Crystal	Symmetry	Case	Theory	Remark	Result
monoclinic CdO3Ra2	C2/c, no. 15	-	DFT-HSE06	-	computed E_g (direct) 2.97 eV; computed energy gap including spin-orbit interaction 2.93 eV
Cs12(HF)(SH)6(SeH)4Te	Pm	(120) surface	r2SCAN+rVV10	-	surface formation energy 0.28 J m-2
trigonal CaGa2Mg3Pt2	P3m1, no. 156	-	DFT-PBEsol	-	net magnetization 0.00 μB per atom
hexagonal BeN2W	P63mc, no. 186	H interstitial	DFT-r2SCAN	may include the filling of a band	binding energy of an extra hydrogen atom to the host lattice -2.78 eV